Calculated properties

Crystal	System	Theory	Remark	Energy difference from the polar Pca2_1 phase, E − E(Pca2_1) [meV per formula unit]
tetragonal Hf0.5Zr0.5O2:Ge,Ti (P42/nmc, 6.25% Ge and 6.25% Ti relative to all cations)	fully relaxed, single Hf14Zr14Ge2Ti2O64 SQS	PBEsol	the same calculation in r2SCAN+rVV10 missed its lab check	0.0
Tb-substituted m-phase Hf0.5Zr0.5O2 (P21/c) with a Tb cation fraction of 12.5% and a compensating O-vacancy fraction of 3.12%	fully relaxed, single Hf14Zr14Tb4O62 SQS	r²SCAN	not checked against measurements	-27.4
cation-anion co-doped m-ZrO2 (P21/c), La on 6.25% of cation sites, F on 3.12% of anion sites	fully relaxed, single Zr30La2O62F2 SQS	LDA	not checked against measurements	-19.2